Computed values

When a single Bi adatom on monolayer MoTe2 is calculated with r²SCAN+rVV10, the distance to the nearest Te atom (at the easiest hop's saddle) is 3.66 Å, the height above the clean surface's outermost atom (at the easiest hop's saddle) is 3.19 Å, the Bader charge (at the easiest hop's saddle) is 0.05 e and the magnitude of its Hirshfeld spin moment (at the easiest hop's saddle) is 2.56 μB.